{"formula": "β polymorph of Ga2O3 (C2/m) with 6.3×10²⁰ molybdenum atoms per cm³ in place of 1.67% of its gallium atoms", "case": "ordered neutral dopants, site CN = 6 (O neighbors), undoped-host lattice (r2SCAN), w/o SOC", "xc": "LAK on r2SCAN geometries", "remark": "not checked against measurements", "magnetic moment per dopant [μB]": 3, "magnetic moment on Mo [μB]": 2.54, "magnetic moment on Mo's neighbors [μB]": 0.13}
{"formula": "N-substituted 2H-MoSe2 (P63/mmc, 1.56% of Se replaced, N_N = 5.0×10²⁰ cm⁻³)", "case": "bulk layered material, ordered neutral dopants, lattice constants fixed at pristine r2SCAN+rVV10 values, SOC neglected", "xc": "TASK on r2SCAN+rVV10 geometries", "remark": "not checked against measurements; its carriers are neither clearly free nor bound", "magnetic moment per dopant [μB]": 0.82, "magnetic moment on N [μB]": 0.15, "magnetic moment on N's neighbors [μB]": 0.03}
{"formula": "Ta-doped 2H-MoTe2 (P63/mmc, 12.5% of Mo sites substituted, 1.6×10²¹ cm⁻³)", "case": "bulk layered material, ordered neutral dopants, lattice constants fixed at pristine r2SCAN+rVV10 values, SOC neglected", "xc": "LAK on r2SCAN+rVV10 geometries", "remark": "not checked against measurements", "magnetic moment per dopant [μB]": 0.29, "magnetic moment on Ta [μB]": 0.02, "magnetic moment on Ta's neighbors [μB]": 0.00}
{"formula": "c-Si (Fd-3m) at a substitutional Te doping level of 2.3×10²⁰ cm⁻³ (atomic fraction 0.463%)", "case": "periodically repeated neutral dopants, lattice constants fixed at the undoped r2SCAN values, no SOC", "xc": "LAK on r2SCAN geometries", "remark": "not checked against measurements; its carriers are neither clearly free nor bound", "magnetic moment per dopant [μB]": 0.33, "magnetic moment on Te [μB]": 0.01, "magnetic moment on Te's neighbors [μB]": 0.07}